First-principles data

Cs2TaF2Br4 [C2/m], (110) slab, thickness t = 18.3 Å
functional: HSE06 hybrid DFT
theoretical band-gap energy: 0.00 eV